With DFT-r2SCAN, we obtain for Ag2Bi2O2SeS [P4mm] a m_n* parallel to the (001) plane of 0.22 m₀ and a conduction-band effective mass along c of 0.41 m₀.